First-principles data

Task: estimate the rev-vdW-DF2 result for hafnium nitride bromide (HfNBr) (Pmmn) (remark: without LO-TO splitting).
Answer: top optical phonon 674 cm⁻¹

Q: What does HSE06 hybrid DFT give for ThCr2Si2-type Co₂SrSi₂ (I4/mmm) (remark: without LO-TO splitting)?
A: The top optical phonon is 407 cm⁻¹.